Calculations on an isolated sheet of MoMgF6 (C2/m, no. 12) (1 layer) with r²SCAN+D3(BJ) yield a maximum atom-resolved spin moment of 1.264 Bohr magnetons.

With DFT (LDA), we obtain for a thin (100)-oriented layer of CuPd2Fe (about 8 Å thick ({110} on the underlying tetragonal axes), with Ag for the outermost Cu) a theoretical Eg of 0.00 eV.

With DFT-r2SCAN, we obtain for a sheet of VSiTe (P4/nmm) (1 layer) a density of states within about 0.2 eV of the Fermi energy of 0.560 states/eV per atom.

With DFT-PBEsol, we obtain for ZnSc6Te2 (P-62m, no. 189) a cell volume per atom of 21.5 Å³/atom.

Calculations on a Pd-on-Si substitution (Pd_Si) in Ta2Si (I4/mcm, no. 140) (1 in 8) with BEEF-vdW (remark: doubtful: it includes the strain energy of another functional's geometry) yield a ΔE_sub of 1.47 eV.

With r²SCAN+D3(BJ), we obtain for an isolated sheet of CdI2-type HfSe2 (4 layers) an IP of 5.87 eV.

Calculations on a Mo-on-Zr substitution (Mo_Zr) in AlAu2Zr3 (Fd-3m, no. 227) (1 in 12) with DFT-r2SCAN yield an average bond length at the dopant site (14 nearest neighbors) of 3.124 Å and a change in cell volume per atom of -1.268 %.

With DFT-HSE06, we obtain for a sheet of Ge2SeTe (Pmc21) (2 layers) (remark: doubtful: the cells may differ in a second way, such as a distortion that only some of them made, so their differences needn't come from the stated change) a theoretical Eg of 0.90 eV.

Calculations on Cu substituting for Mn in RbMnI3 (P63/mmc) (1 in 6) with DFT-r2SCAN yield a cell length a of 8.121 Å, a c-axis length of 6.874 Å, an average bond length at the dopant site (6 nearest neighbors) of 2.840 Å and a change in cell volume per atom of -1.759 %.

With WC, we obtain for the (001) surface of C54 TiGe2 (Fddd) (10.9 Å film) (remark: doubtful: it includes the strain energy of another functional's geometry) a γ_surf of 1.72 J/m2.

Calculations on a neutral In-on-Ga antisite (site 6 of 6) in InGa3Sb4 (R3m) (48-atom cell) with DFT-PBEsol yield a mean radial shift ⟨Δr⟩ of the defect's first neighbours (negative if inward) of 0.129 Å and a maximum host-atom displacement Δr_max of 0.162 Å.

With DFT-HSE06, we obtain for the (11-20) surface of AlGaBa (P-6m2, no. 187) (8.9 Å film) a work function φ of 3.03 eV.